Compound, Space group, System, Functional, Remark, Result
Ga5AuLa3, "P-62m, no. 189", -, PET-OMat-S (machine-learned potential), -, lowest optical phonon at the zone centre (negative if imaginary) 57.04 cm⁻¹
ordered LaGe0.25Si0.75, "Pmm2, no. 25", -, MGGAC, -, density of states within about 0.2 eV of the Fermi level 0.814 states/eV per atom
ordered Cd0.5Zn0.5Se, "P3m1, no. 156", -, DFT (LDA), -, hole mass (harmonic mean over directions) 0.250 m_e
Sr3In4O9, R32, -, SevenNet-l3i5 (machine-learned potential), -, shear modulus (Hill average) 38.90 GPa; Young's modulus (Hill average) 104.6 GPa; elastic constant C11 187.1 GPa; elastic constant C12 93.39 GPa; elastic constant C13 58.27 GPa; elastic constant C33 213.9 GPa
Cs3SbO4, "Imm2, no. 44", -, HLE17, doubtful, hole mass (harmonic mean over directions) 6.863 m_e
Cu2Ni3Ag, "P-3m1, no. 164", -, hybrid DFT (HSE06), doubtful, volume 13 Å³ per atom
CuPt5, "P-62m, no. 189", strained +5.4% in shear between [0001] and [1-100], DFT (r2SCAN), -, mean distance to the nearest neighbour 2.730 Å; shortest distance from Pt to its first shell of neighbours 2.728 Å; longest distance from Pt to its first shell of neighbours 2.864 Å
NbTi3Si2, "Fmm2, no. 42", -, DFT (LDA), "doubtful: the average over energy may be far from the value at the Fermi level itself, and can even change the other way", density of states within about 0.2 eV of the Fermi level 0.568 states/eV per atom